Simulation summary

clean (100) facet of the cubic polymorph of TaN (distorted structure), surface Ta atom (bonded to 5 N, and to Cl of the adsorbate; 0.6 Å below the adsorbate-free surface's top heavy atom) beside reacted ClF3 (split into Cl (on Ta) and 3 × F (on Ta)), θ = 0.65 nm⁻² by r2SCAN ΔSCF on r2SCAN+rVV10 geometries (remark: its lab check passed, but had no case like this; the thin slab distorts; the surface is metastable, as it has a lower form; the slab is probably too thin, so it may be 0.4 eV off; its calibration, in a metal, may not carry over; other products may be lower) => Ta 4f7/2 core-level binding energy relative to E$_{F}$ (calibrated against one experimental peak) 24.20 eV
pristine tantalum (110) substrate, surface Ta atom (bonded to 10 Ta, and to Cl and Al of the adsorbate; 0.1 Å above the adsorbate-free surface's top heavy atom) beside reacted AlCl3 (split into Al (on Ta) and 3 × Cl (on Ta)), θ = 0.81 nm⁻² by PBEsol ΔSCF on r2SCAN+rVV10 geometries (remark: its lab check passed, but had no case like this; other products may be lower) => Ta 4f7/2 core-level binding energy relative to E$_{F}$ (calibrated against one experimental peak) 22.10 eV, E$_{B}$(Ta 4f7/2) − E$_{B}$(substrate Ta 4f7/2) 0.54 eV
α-cristobalite SiO2(101) with 4.9 single silanols per nm², Ta atom (bonded to 5 F, and to O of the surface) of intact adsorbed TaF5, coverage 0.61 per nm² by r2SCAN ΔSCF on r2SCAN+rVV10 geometries (remark: its lab check passed, but had no case like this; its calibration, in a metal, may not carry over; less sure, as electrons probably drifted into a level that the hole pulls down; less sure for a transition metal in a compound) => Ta 4f7/2 core-level binding energy (CLBE, from the surface's pre-adsorption vacuum level, aligned to one measured peak) 34.66 eV